DFT results

With r²SCAN on r²SCAN+rVV10 geometries, we obtain for an N atom (in a molecule with no bond to the surface; bonded to 2 C and Zr; one of 4 alike) of intact adsorbed Zr(NMe2)4 on α-cristobalite SiO2(101) surface with 2.4 OSi(CH3)3 and 2.4 OH groups per nm² (areal coverage of 0.61 per square nanometer) (remark: one of several forms of this termination) a ground-state Bader charge of N of -1.29 e, a Q_Bader of N (final state, incl. core-hole charge) of -1.22 e, an extra electrons in the adsorbate's Bader volumes with the core hole relative to the ground state (overestimate of charge transfer) of 0.05 and a peak-to-peak variation of the initial-state nitrogen 1s shift among like atoms of 0.31 eV.